When LiFe2CuO6 [R32] is calculated with MACE-MPA-0 (machine-learned potential) (remark: not the ground state), the lowest zone-center optical phonon frequency (negative if imaginary) is -224.0 cm⁻¹.
When Ti5HfCN5 [Cm] is calculated with BLYP, the D(E) averaged from about 0.4 eV below to about 0.4 eV above EF is 0.373 states/eV per atom.